DFT results

According to ωB97X-D3(BJ), gaseous WF5Cl⁺ (doublet, cation of: chloropentafluorotungsten) has a widest angle at tungsten between two W–F bonds of 167 °.
At the r²SCAN+rVV10 level, the ZnCl2/amorphous InGaZnO4 adsorption system with a bare substrate (molecular adsorption, coverage 0.86 nm⁻²) (remark: one small patch, and a learned potential made the glass) shows a sum of the net atomic Bader charges over the adsorbate of 0.03 e and a vacuum level shift ΔE_vac due to adsorption of -0.05 eV.
At the r²SCAN+rVV10 level, the reaction O-H* + O-ZrCl3* → (O)2ZrCl2* + HCl (later ligand exchange; following O-H* + ZrCl4 → O-ZrCl3* + HCl; the grafted Zr is bonded to one O and two OH of the surface) on hydroxylated α-Al2O3(0001), with 15.3 bridging OH per nm² (1.37 nm² cell) (remark: not checked against measurements) shows an energy change of reaction to the separated products at the most favorable site identified of 1.75 eV.
According to CCSD(T)//ωB97X-D3(BJ), gaseous AlMe(nPr) (name: methyl(propyl)aluminium) (remark: not checked against measurements) has an IE_v of 6.81 eV, an electron affinity at the fixed neutral geometry of 0.67 eV, an adiabatic EA of 1.07 eV and an anion vertical electron detachment energy (VEDE) of 1.27 eV.
According to PBEsol (partly with r²SCAN force constants) + T-matrix and Boltzmann transport, a vacancy on As's site in cubic BAs [F-43m] (charge +1, no free-carrier scattering, 1e20 defects/cm³) (remark: the same calculation in r2SCAN missed its lab check on dopants that give free carriers; from a small supercell, whose images affect the defect strongly; a lower structure may have been missed; this charge state may not be the stable one) has a relative decrease in lattice thermal conductivity κ_L at room temperature of 93 % and a thermal resistivity increment ΔW (300 K) of 10 m K/kW.
At the LDA on r²SCAN+rVV10 geometries level, a shorted thin-film capacitor of wurtzite-structured AlN(0001) with N-terminated TiN(111) as top and bottom electrodes (film: 8 cation layers, single domain, electrodes: cubic (B1) TiN strained to film, interfaces: abrupt) (remark: the same calculation in HSE06 missed its lab check; an electrode reconstructed; sensitive to the k-mesh) shows a Φ_n (P pointing away from the interface) of 2.52 eV, an n-type Schottky barrier with polarisation pointing towards the interface of 2.87 eV, a p-type Schottky barrier with polarisation pointing away from the interface of 1.82 eV and a φ_Bp at the interface where P points from the film into the electrode of 1.46 eV.
At the PBEsol on r²SCAN+rVV10 geometries level, a free-standing (-101) slab of monoclinic (P21/c) HfO2 with 8 cation layers (adsorbate density 3 HF/35 Å² on each face) (remark: not checked against measurements) shows an E_surf (mean of both faces, relative to the crystal and free HF at 0 K) of -0.97 J m⁻², a relative energy ΔE taking the bulk m-phase (P21/c) and isolated HF at 0 K as zero of -263.5 meV per cation and a ΔE per adsorbed HF with respect to the clean film (negative when adsorption is favored) of -1.782 eV.
According to binary-encounter-Bethe (BEB) theory on Hartree-Fock orbitals with an ωB97M-V threshold, gaseous c-Si5H10 (name: cyclopentasilane) (remark: not checked against measurements) has an electron kinetic energy at the ionisation cross-section peak (E_peak) of 58 eV.
According to B2GP-PLYP-D3(BJ)//ωB97X-D3(BJ), the gas-phase dissociative ionization e⁻ + Ta(NtBu)(NMe2)3 → Ta(NMe2)3⁺ + NtBu + 2 e⁻ (remark: not checked against measurements) has a thermodynamic threshold (T = 0 K) of 11.30 eV.
At the r²SCAN+rVV10 level, anatase TiO2 with 1 Be for Ti and 2 Ta for Ti in 16 formula units (lowest arrangement found, stress-free, space group P1) (remark: not checked against measurements) shows a mean distance between tantalum and its coordinating neighbours of 1.960 angstrom, a shortest Ta–ligand distance of 1.861 angstrom, an effective number of nearest neighbors around Ta of 5.7, a maximum atomic displacement of Ta relative to its ideal position of 0.17 angstrom, a mean distance between titanium and its coordinating neighbours of 1.946 angstrom and a shortest Ti–ligand distance of 1.848 angstrom.
At the r2SCAN level, Ba:ZrO2 in the antipolar Pbca phase, 3.12 cation% Ba, with compensating V_O on 1.56% of O sites (epitaxial constraint: polar phase (111), biaxial strain -1%, orientation of lowest energy for this phase, 1 SQS, Zr31BaO63) (remark: not checked against measurements) shows a shortest pseudocubic lattice parameter of 5.042 angstrom, an intermediate pseudocubic lattice parameter of 5.117 angstrom and a length of the longest pseudocubic cell edge of 5.277 angstrom.
At the ωB97X-D3(BJ) level, gaseous GeH3OCH3 shows an electric dipole moment of 1.27 D.
At the HSE06 level, As at an interstitial site (As_i) in zircon (ZrSiO4) (in the energetically most favorable arrangement on its migration route) (remark: a rival form or path lies close; not checked against measurements) shows a relaxation volume of the defect with charge -1, electron chemical potential at the VBM of 16.2 Å^3 and a relaxation volume at charge -1, Fermi level at the bottom of the conduction band of 11.8 Å^3.
At the rev-vdW-DF2//r²SCAN+rVV10 level, the reaction O-InMe2* + H2O → O-InMe(OH)* + CH4 (co-reactant's ligand exchange; following O-H* + InMe3 → O-InMe2* + CH4; the grafted In is bonded to one O and one OH of the surface) on hydroxylated α-cristobalite SiO2(101) with 4.9 single silanols per nm² (cell cross-section 1.63 nm² parallel to the surface) (remark: not checked against measurements) shows an E_ads before reaction (negative = bound) of -0.70 eV, an energy of the separated products relative to the separated reactants of -0.88 eV, a pre-desorption reaction energy, from separated reactants to adsorbed products of -1.04 eV and a desorption energy of the gaseous product of 0.16 eV.
According to r²SCAN+rVV10, CO2 adsorbed on a free monolayer of h-BN (coverage 0.74 per nm², intact) has a sum of the net atomic Bader charges over the adsorbate of -0.01 e and a vacuum level shift ΔE_vac due to adsorption of 0.00 eV.
According to RPBE on r²SCAN+rVV10 geometries, Ta adatom on a free-standing 1T-HfSe2 monolayer containing a single top-layer Se vacancy (remark: the same calculation in r2SCAN+rVV10 missed its lab check; may not be converged) has a saddle-point energy for passing through, measured from the free-atom limit of -3.10 eV and an E_TS for penetration vs. adatom on the pristine sheet of 1.29 eV.
At the scalar-relativistic ωB97M-V level, a pair of neutral Be and Cu atoms in vacuum (spin-polarized (unrestricted), lowest state found) (remark: unlike r2SCAN's) shows a N↑ − N↓ at 0.6 Å separation of 1.
At the r²SCAN + spin-orbit coupling level, La2H5 [I4_1/amd, tetragonal] (r2SCAN-relaxed structure) shows an average carrier speed at the Fermi level of 4.26 ×10⁵ m/s.
At the rev-vdW-DF2 level, substitutional OH on the S site in freestanding single-layer 1T-ZrS2 (remark: depends on the cell's size; not checked against measurements) shows a formation energy when neutral (from O2 gas, H2 gas and α-S) of -1.98 eV.
At the r²SCAN+rVV10 level, a free-standing (10-10) film of 6 cation layers cut from α (corundum, R-3c) Ga2O3 (indexed on a 5.0 × 5.0 × 13.4 Å cell, bare) (remark: not checked against measurements) shows an effective coordination number (ECoN) of cation layer 1, counted from the surface (average of the two surfaces) of 3.8, an effective coordination number (ECoN) of cation layer 2, counted from the surface (average of the two surfaces) of 5.4 and an effective coordination number (ECoN) of cation layer 3, counted from the surface (average of the two surfaces) of 5.3.
According to LAK + Landauer transport, the fcc Rh(111) / 4 atomic planes of fcc Al(111) / fcc Rh(111) junction (stack order bottom-up, strains within 3.2%, close-packed directions coincident, electrodes aligned) (remark: the same calculation in r2SCAN missed its lab check on sharp joins of pure metals; an idealized interface) has an AR of 0.979 fΩ m², a 1 − T̄ (T̄ = mean electron transmission probability) of 68.3 % and a G/A (Landauer) of 0.6980 ×10¹⁵ S/m².
At the scalar-relativistic LDA level, a pair of neutral Sn and Ir atoms in vacuum (pair energy minus the sum of the isolated-atom energies, lowest state found) (remark: not checked against measurements) shows an interaction energy at a separation of 0.4 Å of 8377.7 eV, an interaction energy at a separation of 0.45 Å of 5814.2 eV, an interaction energy at a separation of 0.5 Å of 4168.4 eV, an interaction energy at a separation of 0.6 Å of 2295.9 eV, an interaction energy at a separation of 0.7 Å of 1315.0 eV and an interaction energy at a separation of 0.8 Å of 772.9 eV.
At the rev-vdW-DF2 level, the step BF* + H* → HF* + B* on the (211) facet of Rh (remark: not checked against measurements) shows a reaction energy at infinite separation of the adsorbed species of 1.46 eV.
According to harmonic transition-state theory on r²SCAN+rVV10//rev-vdW-DF2, the reaction Co(EtCp)* → Co* + (EtCp)* on Al/Co-terminated CoAl(110) (remark: the same calculation in rev-vdW-DF2 missed its lab check on barriers; the energy of spin polarization is rev-vdW-DF2's; may be too high, as its change with spin is borrowed; DFT didn't follow the whole path; the slab's lower magnetic state isn't used) has a log10 of the forward rate constant in s⁻¹ at 200 °C of -3.8, a log10 of the forward rate constant in s⁻¹ at 300 °C of -1.0 and a log10 of the forward rate constant in s⁻¹ at 400 °C of 1.0.
At the HSE06 level, a single oxygen vacancy near the interface between (100)-oriented orthorhombic Hf0.5Zr0.5O2 and the amorphous Al2O3 beneath it (0.0 Å into the amorphous Al2O3 from interface 1, total charge 0, reaction: among the atoms of the O vacancy + H2, a step that breaks Al-H and Al-H and forms Zr-H and Hf-H) (remark: one path at one site in one model; not checked against measurements) shows an energy change from the isolated neutral site and gaseous H2 to the initial state of -1.20 eV.
According to r²SCAN+rVV10, an O vacancy near the interface of amorphous ZrO2 on amorphous Al2O3 (0.1 Å into the amorphous Al2O3 from interface 1, total charge 0, reaction: the O vacancy + H2 → 2 H on its cations) (remark: one path at one site in one model; the H2 is bound to the site; a doubtful saddle; no saddle lies above both ends; not checked against measurements) has a back-reaction barrier, E_b,rev of 1.36 eV.
At the LAK on r²SCAN geometries level, heavily doped SiGe (F-43m) with 1.56% substitution of Ge by Sb ([Sb] = 3.7×10²⁰ cm⁻³) (atomically ordered alloy, neutral dopants on a regular lattice, r2SCAN cell of the dopant-free crystal, SOC off) (remark: not checked against measurements) shows a position of the L conduction-band minimum relative to E_c before doping of 0.451 eV and a change in L-valley energy upon doping, measured from the conduction band edge of 0.001 eV.
At the r²SCAN-D4//ωB97X-D3(BJ) level, the product complex for the gas-phase ligand-exchange reaction Sn(CH3)4 + AlH3 → SnH(CH3)3 + AlH2(CH3) (spin-zero state) (remark: not checked against measurements) shows an enthalpy relative to the separated reactants at 298 K of -67.5 kJ/mol.
According to rev-vdW-DF2//r²SCAN+rVV10, PH3 adsorbed on p(2×2) asymmetric-dimer structure of clean Si0.5Ge0.5(100) (cell footprint 1.22 nm²) (remark: not checked against measurements; one random arrangement of the alloy) has an E_ads of the molecule (negative = bound) of -1.05 eV.
According to HSE06 on r²SCAN geometries, an O atom (bonded to 1 In, 1 Ga and 1 Zn; 3.11 Å from the defect) at an O vacancy (charge 0; the missing O was bonded to 2 In and 2 Zn; nearest metals Zn at 1.7 Å, In at 2.2 Å, In at 2.6 Å, Zn at 3.0 Å and Ga at 3.1 Å) in amorphous 1:1:2 indium-gallium-zinc oxide (remark: such values missed their lab check; a learned potential made the glass) has a ¹⁷O NMR quadrupolar coupling parameter C_Q of 4.00 MHz.
According to ωB97M-V//ωB97X-D3(BJ), the AlF + I⁻ channel of DEA to gaseous AlFI (remark: not checked against measurements) has a thermodynamic threshold (T = 0 K) of -1.71 eV.
According to transition-state theory on r²SCAN+rVV10, the reaction In-O + H2O → In-OH + H-O of one molecule with one In-O bond in In2O3 with an amorphous structure (one scissile bond of 2.02 Å selected for a low-lying transition state, with 6 O around the target In and 3 In around the leaving O, whose other bonds are at 98° and 138° to it) (remark: not checked against measurements; a learned potential made the glass; other bonds change too; the search is unsure in glasses with a metal; rough, as the saddle's unstable mode wasn't resolved; the attacked bond doesn't fully break; no tunnelling or back reaction) has a log10 of the rate constant in s⁻¹ from the pre-reaction complex at 400 °C of 9.4, a log₁₀ of the pseudo-first-order rate constant per bond in s⁻¹, in equilibrium with gas at 1 bar and 400 °C of 3.3, a log10 of the rate constant in s⁻¹ from the pre-reaction complex at 900 °C of 11.1 and a log₁₀ of the pseudo-first-order rate constant per bond in s⁻¹, in equilibrium with gas at 1 bar and 900 °C of 3.8.